Calculated properties

In3Ga2P4As [I-4m2] by GFN1-xTB (tight binding) (remark: without LO-TO splitting) → highest zone-center phonon 354 cm-1
Zr2IrGa3 [R-3m] by PET-OMat-S (machine-learned potential) → lowest optical phonon at the zone centre (negative if imaginary) 44.45 cm⁻¹